Calculated properties

| Crystal | Symmetry | System | Theory | Remark | Result |
|---|---|---|---|---|---|
| amorphous In-Ga oxide (In:Ga = 3:1) | - | In atom (bonded to 6 O; 2.99 Å from the defect) at interstitial H (charge -1; as a hydroxyl; nearest metals In at 2.6 Å, In at 2.6 Å, In at 3.0 Å, In at 3.0 Å and Ga at 3.2 Å) | LAK on r2SCAN geometries | such values missed their lab check, which had only other elements; a learned potential made the glass; it may ionize in a larger cell; metals trap two of the electrons, and in HSE06 such forms are almost never as stable as charge +1; includes a lasting rearrangement of the glass | ¹¹⁵In quadrupolar coupling constant C_Q -316 MHz |
| elemental phosphorus | Cmce | black-P-type (axes a < c < b), uniaxial tensile stress along [100] | r2SCAN+rVV10 | - | small-strain Young's modulus 181 GPa |